First-principles data

| Formula | System | Theory | Remark | Incremental reaction energy per added molecule (4.51 → 5.26 nm⁻², negative if exothermic) [eV] |
|---|---|---|---|---|
| bare Cu(100) surface | ordered monolayer of the amine C18H39N (R-NH2 → RNH2*, R = octadecyl) | BEEF-vdW on rev-vdW-DF2 geometries | not checked against measurements; a small difference, which magnifies errors; at one density or more, not every molecule is bonded to the surface | -1.4 |